compound; symmetry; functional; H adsorption energy (RPBE) [eV]
CdMg2Te3 (010); #9; RPBE; 1.67